DFT results

Sc$_6$Bi$_3$Te$_2$S (space group C2/m) by DFT-LDA (remark: doubtful: it includes the strain energy of another functional's geometry) -> enthalpy of mixing ΔH$_{mix}$ from the R-3m end members Sc$_2$BiTe and Sc$_2$BiS 17.66 meV per atom